r2SCAN meta-GGA gives tetragonal FrCs4HBr4 [I4/m, tetragonal] (-1.5% [100] uniaxial strain) an E(ε) − E(0) of 0.538 meV/atom and a uniaxial stress (+ tensile, − compressive) of -0.245 GPa. vdW-DF3-opt1 predicts that Sr3Sc2O6 [I4/mmm] (-1.2% biaxial strain in the (001) plane) has an E(ε) − E(0) of 3.464 meV/atom and an average in-plane stress (tensile positive) of -2.996 GPa. PET-MAD-S 1.6+D3(BJ) (machine-learned potential) predicts that SrIn2O4 [Pnma] (-3% biaxial strain in the (010) plane) has an E(ε) − E(0) of 19.78 meV/atom and an average in-plane stress (tensile positive) of -8.065 GPa. DFT (PBEsol) gives Ca2Si [Fm-3m] (+3% uniaxial strain along [001]) an E(ε) − E(0) of 6.582 meV/atom and a uniaxial stress (+ tensile, − compressive) of 2.373 GPa.